Task: estimate the rSCAN result for a free-standing 2D crystal of ordered In<sub>0.5</sub>Ga<sub>0.5</sub>Se (P6<sub>3</sub>mc) (number of layers: 1).
Answer: calculated band gap 2.03 eV

Q: What does r²SCAN give for Cd1 Ir1 La1 (P-62m)?
A: The V/N is 23.0 A^3/atom.

Q: What does PBE+D3(BJ) give for S2 Se2 Sn1 Zr1 (P2/m)?
A: The lattice parameter a is 5.870 angstrom, the b is 3.707 angstrom, the cell parameter along the c axis is 6.572 angstrom, the crystal density is 5.028 g/cm³, the nearest-neighbor distance averaged over all atoms is 2.617 angstrom and the cell angle beta (conventional cell) is 93.80 degrees.

Task: estimate the SevenNet-0 (machine-learned potential) result for Al1 Mn2 Sb1 (001) (P2<sub>1</sub>) (4.9 Å thick).
Answer: specific surface energy 0.75 J/m^2